CH3 adsorbed on Al-terminated RuAl(100) precovered with 2.5 Me-amd per nm², 1.61 nm² cell, Me-amd: N,N'-dimethylacetamidinate
functional: rev-vdW-DF2
shortest C-Al distance (adsorbate C, surface Al): 2.03 Å
C–H bond length in the adsorbate: 1.10 Å

CH3 adsorbed on Al-terminated γ-TiAl(110) precovered with 17.5 F per nm², 1.37 nm² surface supercell
functional: rev-vdW-DF2
remark: the surface itself rearranges; the layer rearranges into a lower form than its reference; the layer has a lower arrangement that the search missed; the search may have missed a lower arrangement of the layer; may include a further rebuilding of the surface
shortest C-Al distance (adsorbate C, surface Al): 1.94 Å
C–H bond length in the adsorbate: 1.10 Å

CoCp2 adsorbed on amorphous Al2O3 with 7.2 F per nm², molecular adsorption, coverage 0.90 nm⁻²
functional: r2SCAN+rVV10
remark: one small patch, and a learned potential made the glass; the surface is metastable, as it has a lower form
shortest adsorbate–surface C–Al distance: 2.21 Å
largest-magnitude change in Co-C bond length on adsorption (signed): 0.122 Å
largest change in d(C–C) from the free to the adsorbed molecule: 0.052 Å

CCCHCC adsorbed on Al/Co-terminated CoAl(110) precovered with 14.3 Al per nm², 0.91 nm² cell
functional: rev-vdW-DF2
remark: the surface itself rearranges
shortest C-Al distance (adsorbate C, surface Al): 1.96 Å
largest C-C bond length inside the adsorbate: 1.45 Å
C–H bond length in the adsorbate: 1.09 Å